First-principles data

Within r²SCAN, vacancy-mediated migration of Sn in iridium oxide IrO2 [P42/mnm] (substituting for Ir, as a complex with a vacant Ir site) (remark: this method missed its lab check; a structure wasn't relaxed in its final electronic state) is found to have an activation energy for diffusion with a frozen-in vacancy concentration of 4.92 eV.
Vacancy-mediated migration of La in RuAl intermetallic [Pm-3m] (La substituting for Ru together with an Ru vacancy as the initial state, whose lowest-energy solute-vacancy complex places La on an Al site) was studied in PBEsol on r2SCAN geometries (remark: the same calculation in r2SCAN missed its lab check; an upper bound), where its activation energy for diffusion with a frozen-in vacancy concentration equals 1.98 eV.
Vacancy-mediated migration of Ge in ScAl intermetallic [Pm-3m] (substituting for Al, as a complex with a vacant Al site) was studied in r²SCAN (remark: this method missed its lab check; the whole cell distorts, so it may depend on the cell's size; an upper bound), where its activation energy for diffusion with a frozen-in vacancy concentration equals 2.46 eV.
Vacancy-mediated migration of vanadium in molybdenum silicide MoSi2 [I4/mmm] (substituting for Mo, as a complex with a vacant Mo site) was studied in PBEsol on r2SCAN geometries (remark: the same calculation in r2SCAN missed its lab check; may not be converged with the cell's size; an upper bound), where its activation energy for diffusion with a frozen-in vacancy concentration equals 6.19 eV.
Vacancy-mediated migration of Ti in niobium boride NbB2 [P6/mmm] (substituting for Nb, as a complex with a vacant Nb site) was studied in RPBE on r2SCAN geometries (remark: the same calculation in r2SCAN missed its lab check), where its activation energy for diffusion with a frozen-in vacancy concentration equals 5.94 eV.
Vacancy-mediated migration of Cd in molybdenum phosphide MoP [P-6m2] (substituting for P, as a complex with a vacant P site) was studied in optB86b-vdW on r2SCAN geometries (remark: the same calculation in r2SCAN missed its lab check), where its activation energy for diffusion with a frozen-in vacancy concentration equals 1.76 eV.
Vacancy-mediated migration of vanadium in rhodium silicide RhSi [Pnma] (Rh-substitutional, in a pair with V_Rh, axes chosen so that c > a > b) was studied in PBEsol on r2SCAN geometries (remark: the same calculation in r2SCAN missed its lab check; an upper bound), where its activation energy for diffusion with a frozen-in vacancy concentration equals 2.74 eV.
Vacancy-mediated migration of Hf in tantalum silicide TaSi2 [P6222] (substituting for Ta, as a complex with a vacant Ta site) was studied in r²SCAN (remark: this method missed its lab check; an upper bound), where its activation energy for diffusion with a frozen-in vacancy concentration equals 5.71 eV.